DFT results

We ran GGA-PBEsol on the (11-20) surface of BaAgZn2 in R-3m (4.5 Å film) and found that its specific surface energy is 0.7 J/m^2. We ran DSH on a neutral O vacancy (site 3 of 4) in YScGe2O7 in C2 (33-atom cell) and found that its theoretical widest band gap in the vicinity of the Fermi level is 5.870 eV and its theoretical ε(lowest unoccupied) − ε(highest occupied) is 5.870 eV.